Simulation summary

crystal	space group	method	remark	result
Tl2Bi2Te	R-3m	DFT-r2SCAN	-	calculated energy gap 0.00 eV
(101)-oriented BeB₂O₄ surface	No. 122	DFT-r2SCAN	may be polar	surface energy γ 1.70 J/m²
CrV2O6	P21	r2SCAN+U	the magnetic order is undecided	maximum local moment m_max 2.32 Bohr magnetons; spontaneous magnetization 0.52 T; energy of the lowest non-ferromagnetic order relative to the ferromagnetic state 1 meV per magnetic atom
BeMo₂O₄	No. 46	r2SCAN+U	-	net magnetization 0.00 μB/atom